r²SCAN run on monoclinic La3Cu2Ag2 [C2/m] finished: abs. cross section per particle volume (small sphere in water, 400–700 nm) = 27 μm²/μm³, abs. cross section per particle volume (small sphere in water, 700–1350 nm) = 4.8 μm²/μm³
r²SCAN run on austinite (calcium zinc arsenate hydroxide) finished: theoretical minimum direct band gap = 3.50 eV
r²SCAN run on tetragonal TiPd8 [I4/mmm] finished: electric field gradient Vzz at Ti = -0.21 ×10²¹ V/m², Ti-site field-gradient asymmetry parameter = 0.00, abs(CQ) for Ti = 1.26 MHz, highest Ti NQR frequency = 0.271 MHz
r²SCAN run on orthorhombic VCr5Mn6 [Cmmm] finished: μ0M = 0.29 T, P(EF) = 25 %
r²SCAN run on hexagonal ZrNiAuAl [P-6m2] finished: electric field gradient Vzz at Ni = 1.54 ×10²¹ V/m², Ni-site field-gradient asymmetry parameter = 0.00, abs(CQ) for Ni = 6.02 MHz, highest Ni NQR frequency = 3.01 MHz, electric field gradient Vzz at Al = 3.91 ×10²¹ V/m², Al-site field-gradient asymmetry parameter = 0.00
r2SCAN+U+rVV10 run on triclinic V3OF11 [P-1] finished: 3d orbital population per V atom (occupied states) = 2.7, vanadium 3d band centre (filled states only, valence band top at zero) = -4.19 eV, 2p orbital population per O atom (occupied states) = 4.5, oxygen 2p band centre (filled states only, valence band top at zero) = -3.45 eV, 2p orbital population per F atom (occupied states) = 5.5, fluorine 2p band centre (filled states only, valence band top at zero) = -3.87 eV
r²SCAN run on Ba3Zn4Ge4 [Immm] finished: 5p orbital population per Ba atom (occupied states) = 6.0, DOS-weighted average of E − EF over occupied Ba 5p states = -13.68 eV, 3d orbital population per Zn atom (occupied states) = 10, DOS-weighted average of E − EF over occupied Zn 3d states = -7.56 eV, 4s orbital population per Ge atom (occupied states) = 1.7, DOS-weighted average of E − EF over occupied Ge 4s states = -8.40 eV
r2SCAN+rVV10 run on monoclinic K2BaNpSe4 [P2/m] finished: distance between the nearest neptunium and selenium atoms = 2.80 Å, distance between the nearest barium and selenium atoms = 3.19 Å, distance between the nearest potassium and selenium atoms = 3.23 Å
r²SCAN run on Ni3RhSi2 [Pmc21] finished: bulk modulus = 225 GPa
r²SCAN run on orthorhombic MgIn2 [Cmcm] finished: 5s-projected local density of states at the Fermi level per eV per indium atom = 0.12, 5p-projected local density of states at the Fermi level per eV per indium atom = 0.39
r²SCAN run on monoclinic titanium oxide sulfate (TiO(SO4)) [C2/c] finished: electric field gradient Vzz at S = -2.04 ×10²¹ V/m², S-site field-gradient asymmetry parameter = 0.72, abs(CQ) for S = 3.42 MHz, highest S NQR frequency = 1.85 MHz
r2SCAN+U+rVV10 run on monoclinic Cu3NiBr8 [C2/m] finished: E_hull = 16 meV/atom, ρ_calc = 5.06 g/cm3
r²SCAN run on Ag2ZrTi2S6 [P-31m] finished: abs(CQ) for S = 5.26 MHz, highest S NQR frequency = 2.66 MHz
r²SCAN run on Ir2ZrAl [P4/mmm] finished: bulk modulus = 227 GPa
r²SCAN run on tetragonal LaRu2SiAs [I4mm] finished: DOS at the Fermi level = 0.45 per eV per atom
r2SCAN+rVV10 shifted to the HSE06 gap run on tetragonal calcium selenogallate (CaGa2Se4) [I422] finished: ordinary-ray index of refraction at a wavelength of 589 nm = 2.59, refractive index at 589 nm for light polarized along c = 2.85
r2SCAN + SOC run on orthorhombic K2PbI4 [Cmmm] finished: magnitude of the valence-band spin splitting = 0.00 meV, linear-in-k valence-band spin-splitting parameter = 0.00 eV Å, spin splitting ΔCB = 0.00 meV, spin-splitting strength α in the conduction band = 0.00 eV Å
HSE run on CoSeO4·5H2O [P-1] finished: max. abs. magnetic moment per Co atom (within atomic spheres) = 2.65 μ_B
r²SCAN run on rhombohedral BaMg2Zn2Ge2 [R-3m] finished: 5p orbital population per Ba atom (occupied states) = 6.0, DOS-weighted average of E − EF over occupied Ba 5p states = -14.04 eV, 3d orbital population per Zn atom (occupied states) = 10, DOS-weighted average of E − EF over occupied Zn 3d states = -7.95 eV, 4s orbital population per Ge atom (occupied states) = 1.8, DOS-weighted average of E − EF over occupied Ge 4s states = -8.64 eV
HSE run on triclinic RuMo2Te4 [P1] finished: theoretical electronic band gap = 0.53 eV
r2SCAN shifted to the HSE06 gap run on monoclinic ZnSc2(SeO3)4 [Pc] finished: static refractive index n(0) = 1.82, ε∞ = 3.31, index of refraction at 589 nm = 1.85, long-wavelength refractive-index anisotropy = 0.038, Δn at 589 nm = 0.040, Abbe number Vd = 36
r²SCAN run on hexagonal W4Fe3 [P6/mmm] finished: d(log moment)/d(log volume) = 1.99, K = 252 GPa
r²SCAN run on tetragonal Pd2CuZn [P4/mmm] finished: product of resistivity and electron mean free path along the least favourable axis = 16.3 ×10⁻¹⁶ Ω m²
r2SCAN+rVV10 run on tetragonal Ba4BiSbO [I4mm] finished: energy spacing of the two uppermost valence bands = 0.00 eV
r²SCAN run on orthorhombic HfZrAg6 [Pmm2] finished: width of the energy range where the principal components of Re ε differ in sign = 0.00 eV, ⟨ε2^inter⟩ (800–2500 nm) = 30
r2SCAN+U+rVV10 run on monoclinic Mg2CrI6 [C2/m] finished: average Bader charge of Mg = 1.68 e, average Bader charge of Cr = 1.12 e, average Bader charge of I = -0.74 e
r2SCAN+rVV10 run on tetragonal Bi2Cu2InO4Te2 [I4/mmm] finished: imaginary part of the dielectric constant due to interband transitions at 3 eV = 5.5, imaginary part of the dielectric constant due to interband transitions at 5 eV = 8.2
r²SCAN run on orthorhombic La7AsN5 [Cmcm] finished: 5d orbital population per La atom (occupied states) = 1.6, DOS-weighted average of E − EF over occupied La 5d states = -2.50 eV, 4f orbital population per La atom (occupied states) = 0.2, DOS-weighted average of E − EF over occupied La 4f states = -2.41 eV, 4s orbital population per As atom (occupied states) = 1.5, DOS-weighted average of E − EF over occupied As 4s states = -10.55 eV
r²SCAN run on Nb2Ru5GaB2 [P4/mbm] finished: Drude plasma frequency = 3.60 eV, root-mean-square Fermi velocity = 3.89 ×10⁵ m/s, ρ0 × λ = 15.9 ×10⁻¹⁶ Ω m², plasma frequency along the direction where it is lowest = 2.01 eV, maximum plasma frequency = 5.55 eV, product of bulk resistivity and mean free path (ρ0λ) along the optimal axis = 7.25 ×10⁻¹⁶ Ω m²
r²SCAN run on monoclinic Mg8Ag2Sn [C2/m] finished: Drude plasma frequency = 5.21 eV, root-mean-square Fermi velocity = 8.30 ×10⁵ m/s, ρ0 × λ = 16.1 ×10⁻¹⁶ Ω m², plasma frequency along the direction where it is lowest = 4.83 eV, maximum plasma frequency = 5.87 eV, product of bulk resistivity and mean free path (ρ0λ) along the optimal axis = 12.8 ×10⁻¹⁶ Ω m²
r2SCAN+U run on monoclinic Ca2CoZrO6 [P2_1/c] finished: elastic constant C46 = 4.7 GPa
r2SCAN+U+rVV10 run on rhombohedral K3Na3VI8 [R-3m] finished: E_hull = 30 meV/atom, ρ_calc = 3.59 g/cm3, E_form (SOC) = -1.375 eV per atom